DFT results

Crystal; Symmetry; Case; Theory; Remark; Result
(10-10)-oriented MgRh3In2 surface; P-3m1, trigonal; 3.9-Å-thick slab; HSE; doubtful: it includes the strain energy of another functional's geometry; surface energy γ 1.88 J m⁻²
(100)-oriented RbZnInAs2 surface; C2/m, monoclinic; 13.5-Å-thick slab; HSE; -; E_vac − E_VBM 4.02 eV
CdZn3S3Te; Cm, monoclinic; -; HSE12s; -; calculated Eg^dir 1.268 eV
(101)-oriented Ba2Ag surface; I4/mmm, tetragonal; 11.7-Å-thick slab; PBEsol+D3(BJ); -; average DOS within approximately ±0.2 eV of the Fermi level 1.165 states/eV per atom
(11-20)-oriented LaAuZnAs2 surface; P3m1, trigonal; 8.6-Å-thick slab; rev-vdW-DF2; -; calculated energy band gap 0.60 eV
Ta2W3Al6; Amm2, orthorhombic; -; MS-PBEl; doubtful: it includes the strain energy of another functional's geometry; formation energy referenced to the Cmmm phases of Ta5Al6 and W5Al6 -5.589 meV per atom
YZrN2; P4/mmm; neutral Zr-on-Y antisite, 32-atom cell, from the pure elements; rev-vdW-DF2; doubtful: it includes the strain energy of another functional's geometry; E_f -0.17 eV
Sc2Bi2Sb2Te9; -; free-standing 2D crystal; GGA-PBEsol; -; "calculated widest band gap in the vicinity of the Fermi level 0.833 eV; calculated energy gap between occupied and unoccupied states 0.833 eV"
MgCdSe2; Cm, monoclinic; -; r²SCAN; -; K0 51 GPa
Tl2HfCl4IBr; Cm, monoclinic; -; GGA-PBEsol; -; K0 13 GPa
(001)-oriented CoSeS surface; P213, cubic; 5.6-Å-thick slab; vdW-DF-cx; -; E_vac − E_VBM 4.75 eV
In6AsSb5; Amm2, orthorhombic; -; MACE-MPA-0 (machine-learned potential); doubtful: it relaxed to a cell whose proportions differ from the given one's by over 8%; "arithmetic mean of the Voigt and Reuss shear moduli 14.45 GPa; Hill-averaged Young's modulus 38.05 GPa; Poisson's ratio (Voigt–Reuss–Hill average) 0.317; longitudinal sound velocity vl (polycrystalline) 2.861 km/s; transverse sound velocity vt of the polycrystalline aggregate 1.482 km/s; Debye temperature derived from elastic moduli 161.0 K"
Hf2Zr5TaN8; P1, triclinic; C_N (site 8 of 8), substitution level 1/16; MACE-MPA-0 (machine-learned potential); -; substitution energy 1.50 eV
La2Y3LuO9; P3m1; neutral Li interstitial, 45-atom cell; r2SCAN+D3(BJ)-ATM; doubtful: the run may have ended in a false, metastable or unconverged electronic or spin state; "total spin magnetic moment of the cell 0.000 μ_B; highest spin magnetic moment among all atomic sites 0.000 μ_B"
Ca4AuAg2In; R-3m, rhombohedral; -; r2SCAN+SOC; -; average DOS within approximately ±0.4 eV of the Fermi level 0.536 states/eV per atom
Sn5S8Se2; C2/m; sheet, 1 layer; rVV10; -; electron affinity (EA) 5.51 eV
Rh2NiAl3; P4/mmm; (110) surface, 6.3 Å film; HSE; doubtful: it includes the strain energy of another functional's geometry; surface energy γ 1.87 J m⁻²
WMoS3Te; R3m, rhombohedral; neutral V_Te, 54-atom cell, chemical potentials of the pure elements; PET-OMat-S (machine-learned potential); doubtful: it includes the strain energy of another functional's geometry; E_f 1.01 eV
Ba2AgCu; P21/m; (010) surface, 6.9 Å film; HSE; doubtful: it includes the strain energy of another functional's geometry; surface energy γ 0.42 J m⁻²
Mg2PdNi; P4/mmm, tetragonal; Sn_Mg, substitution level 1/16; WC; -; average DOS within approximately ±0.4 eV of the Fermi level 0.410 states/eV per atom
(110)-oriented FeCoNi3 surface; I4mm, tetragonal; 6.9-Å-thick slab; r²SCAN; -; "average DOS within approximately ±0.2 eV of the Fermi level 0.925 states/eV per atom; degree of spin polarisation around EF -65.67 %; highest spin magnetic moment among all atomic sites 3.238 μ_B"
W4AlSe8; F-43m; (001) surface, 5.1 Å film; HSE03; -; calculated energy band gap 0.00 eV
Mg3MoO6; R3, rhombohedral; neutral V_Mo, calculated in a cell of 70 atoms; GGA-PBEsol; -; "average displacement of first-nearest-neighbor atoms away from the defect site 0.302 Å; maximum host-atom displacement 0.367 Å"
La3Te4; I-43d; neutral He interstitial, 28-atom cell; SOGGA; -; average DOS within approximately ±0.4 eV of the Fermi level 0.742 states/eV per atom
CaMgAgInSe4; I-4, tetragonal; -; optB88-vdW; -; cell volume per atom 29.7 Å³/atom
(10-10)-oriented CoNiAs surface; P-62m, hexagonal; 20.8-Å-thick slab; HSE; -; E_vac − EF 4.87 eV
(110)-oriented Cs2NaTiCl6 surface; Fm-3m, cubic; 14.6-Å-thick slab; HSE; -; E_vac − E_VBM 5.90 eV
ScZr2Bi; Cmcm; (001) surface, 8.5 Å film; r²SCAN; -; "mean nearest-neighbor separation 3.005 Å; height difference between the highest and lowest nuclei in the film 6.867 Å; shortest interatomic contact 2.981 Å"
(0001)-oriented Fe3Pt surface; R-3m, rhombohedral; 4.3-Å-thick slab; HSE; doubtful: it includes the strain energy of another functional's geometry; surface energy γ 2.02 J m⁻²
Cr2GaC MAX phase; -; Sc_Cr, substitution level 1/16; TM; doubtful; "average DOS within approximately ±0.4 eV of the Fermi level 0.665 states/eV per atom; degree of spin polarisation around EF 18.88 %; total spin magnetic moment of the cell 8.542 μ_B; highest spin magnetic moment among all atomic sites 1.855 μ_B"
YScCO; C2/m, monoclinic; -; r²SCAN; -; cell volume per atom 15.5 Å³/atom
(100)-oriented Cs2CaCl2I2 surface; I4/mmm, tetragonal; 10.8-Å-thick slab; r2SCAN+D4; -; electron affinity (EA) 1.06 eV